Calculated properties

crystal  symmetry  system  theory  remark  result
Ru  #225  B in an interstitial site at the intrinsic (111) stacking fault, most favorable bulk site taken as the zero of energy  r2SCAN (VASP)  not checked against measurements  site energy (0.0 Å from the fault's middle, beside 6 Ru) 1.870 eV; site energy (2.3 Å from the fault's middle, beside 6 Ru) 0.931 eV; site energy (4.3 Å from the fault's middle, beside 6 Ru) 0.082 eV
amorphous oxide with a metal composition of In:Ga:Zn = 4:2:3  -  O atom (neighbours Zn at 2.01 Å (which has 4 O), In at 2.12 Å (5 O), In at 2.21 Å (6 O), In at 2.33 Å (6 O)), non-defective cell, melt-quench realization 1, spectrum broadened by 1 eV, photon energies calibrated using the experimental ZnO peak  r2SCAN with a full core hole  such values missed their lab check; a learned potential made the glass  onset of the O K-edge absorption (where the cross-section reaches 0.25 Mb) 531.64 eV; centroid of the O K-edge absorption (over 528 to 548 eV) 538.11 eV; peak energy of the O K-edge absorption (1st of 2 peaks) 533.4 eV; peak energy of the O K-edge absorption (2nd of 2 peaks) 536.4 eV
the sublimation 1/2 Al2(NEt2)2(tBu)2Cl2(s) → AlC8ClH19N(g)  -  molecular crystal, space group P-1, 1 formula unit per primitive cell, hypothetical packing copied from the Ga analogue  rev-vdW-DF2  this method missed its lab check on differences between like compounds; probably too high, as the crystal has no thermal expansion or disorder  sublimation entropy at 298 K and 1 bar 259 J/(mol K)
reaction 7 NiSi2(s) + Ni(CO)4(g) → 8 NiSi(s) + 2 SiO2(s) + 4 SiC(s)  -  -  rev-vdW-DF2  this method missed its lab check, putting depositions too far uphill  electronic reaction energy -14.94 eV; reaction free energy with each gas at 1 bar (200 °C) -12.99 eV; reaction free energy with each gas at 1 bar (300 °C) -12.59 eV; reaction free energy with each gas at 1 bar (400 °C) -12.20 eV
zinc-blende InAs  #216  Se replacing As, +1 charge state, 1 × 10²⁰ defects per cm³, excluding phonon scattering by free carriers  HSE06 (partly with r2SCAN force constants) + T-matrix and Boltzmann transport  the same calculation in r2SCAN missed its lab check on dopants that give free carriers; the defect's scattering is probably a little low  lattice thermal conductivity at 200 K 36.6 W/(m K); lattice thermal conductivity at 400 K 17.1 W/(m K); lattice thermal conductivity at 600 K 10.7 W/(m K)
zinc-blende GaAs  F-43m  Si on As's site, charge -1, atom: As with 4 Ga at 2.44 to 2.47 Å, 4.0 Å from the defect  PBEsol ΔSCF on r2SCAN geometries  such values missed their lab check; one k-point can split like atoms by about 0.3 eV  core-level As 3d binding-energy shift (relative to the perfect crystal) -0.26 eV
an isolated pair of neutral Se and Cs atoms  -  lowest electronic state found, relative to the separate atoms  scalar-relativistic r2SCAN  not checked against measurements  interaction energy (1.3 Å apart) 73.75 eV; interaction energy (1.4 Å apart) 50.42 eV; interaction energy (1.5 Å apart) 34.29 eV; interaction energy (1.6 Å apart) 23.23 eV; interaction energy (1.8 Å apart) 10.17 eV; interaction energy (2 Å apart) 3.603 eV
free-standing brookite TiO2 nanosheet with (001) faces and 6 cation layers  -  Miller indices referred to a 9.2 × 5.4 × 5.1 Å cell, 1 NH3 adsorbed per 50 Å² surface cell on each side  one-shot HSE06 on r2SCAN+rVV10 orbitals and geometries  not checked against measurements  surface energy (mean of both faces, relative to the crystal and free NH3 at 0 K) 0.74 J/m2; energy change from the bare film (per NH3 taken up, negative if favorable) -0.624 eV